First-principles data

Formula  Space group  Case  Functional  Result
Mg3SnO  Pm-3m  -  DFT (PBEsol)  cell volume per atom 16 Å³/atom
palladium monosilicide (PdSi)  P213  -  DFT (PBE)  bulk elastic modulus 149 GPa
MnFeTe2  P-3m1  -0.5% biaxial strain in the (0001) plane  r2SCAN+rVV10  D(E) averaged from about 0.2 eV below to about 0.2 eV above EF 0.312 states/eV per atom; spin polarization near the Fermi level 72.57 %; largest atomic spin magnetic moment 3.878 μB
ScTaC2  P63/mmc  -1% biaxial strain in the (11-20) plane  DFT (PBE)  unit-cell parameter a 3.207 angstrom; unit-cell parameter c 10.34 angstrom; ρ 8.935 g cm⁻³; avg. NN distance rNN 2.236 angstrom; minimum first-shell distance around Sc 2.292 angstrom; longest Sc–neighbour distance in the first coordination sphere 2.308 angstrom
ordered AlAs0.5Sb0.5  P-4m2  -  PET-OMat-S (machine-learned potential)  second-order elastic constant C44 41.81 GPa; Hill-averaged Poisson ratio 0.260; empirically predicted hardness HV 4.940 GPa; aggregate compressional wave velocity VP 5.096 km/s; transverse wave speed cT in a polycrystalline solid 2.901 km/s; θD from the mean sound velocity 320.9 K
Hf3SiO8  P2/m  at 3 GPa  mBJ  computed electronic band gap 4.7 eV
PbCdSeTe  Amm2  -  DFT (PBE)  computed electronic band gap 0.0 eV
Sr4MnOsO8  Cmmm  -  PBE+U  largest atomic spin magnetic moment 3.820 μB